Calculated properties

Within mBJ, a neutral magnesium-on-aluminum antisite defect in ordered Mg0.5Cd0.5Al2O4 in F-43m, No. 216 (28-atom simulation cell) is found to have a total magnetic moment per cell of 1 μ_B and a largest single-site spin moment (m_max) of 0.259 μ_B.